formula; space group; case; method; result; experiment
Li2 O5 Si2; Ccc2; -; r2SCAN; "ρ 2.45 g/cm3; decomposition energy ΔEd (compound minus competing phases) -2 meV atom⁻¹; atomisation energy per atom 5.78 eV atom⁻¹"; density 2.454 g/cm³ (orthorhombic)
Cu2 Mg1 S5 Y2; C2/m; -; r²SCAN+rVV10; "ρ 4.45 g/cm3; decomposition energy ΔEd (compound minus competing phases) 23 meV atom⁻¹; atomisation energy per atom 5.03 eV atom⁻¹"; -
RhVO4; Cmcm; -; r2SCAN; "ρ 5.02 g/cm3; decomposition energy ΔEd (compound minus competing phases) -39 meV atom⁻¹; atomisation energy per atom 5.44 eV atom⁻¹"; -
Ba2 F7 Mn1; C2/c; -; r²SCAN+U; "ρ 4.86 g/cm3; decomposition energy ΔEd (compound minus competing phases) 41 meV atom⁻¹"; -
Sr7Cu4Tc6O21; Fmmm; -; r²SCAN+U; "ρ 5.71 g/cm3; D(EF) 0.139 per eV per atom"; -
Ge1 Ta5; Pnna; -; r2SCAN; "ρ 15.53 g/cm3; decomposition energy ΔEd (compound minus competing phases) 50 meV atom⁻¹; atomisation energy per atom 7.45 eV atom⁻¹; D(EF) 0.84 per eV per atom"; -
O6 Se1 Sr2 Zn1; Pca21; -; r2SCAN; "ρ 4.54 g/cm3; decomposition energy ΔEd (compound minus competing phases) 21 meV atom⁻¹; atomisation energy per atom 4.49 eV atom⁻¹"; -
Nb1 Ti2 Zr1; F-43m; -; r2SCAN; "ρ 6.10 g/cm3; decomposition energy ΔEd (compound minus competing phases) 103 meV atom⁻¹; atomisation energy per atom 5.27 eV atom⁻¹; D(EF) 1.43 per eV per atom"; -
zinc-blende CoN; -; -; r2SCAN; "ρ 6.30 g/cm3; atomisation energy per atom 4.65 eV atom⁻¹; D(EF) 0.471 per eV per atom"; -
La2 Mn1 Ni1 O6; R-3; -; r²SCAN+U; ρ 6.63 g/cm3; -
As2 Ge1 Se5; P1; no spin; r²SCAN+rVV10; "ρ 4.22 g/cm3; atomisation energy per atom 3.10 eV atom⁻¹"; -
Bi2 O5 Sn2; P21; -; r²SCAN+rVV10; "ρ 8.19 g/cm3; decomposition energy ΔEd (compound minus competing phases) 76 meV atom⁻¹; atomisation energy per atom 4.41 eV atom⁻¹"; -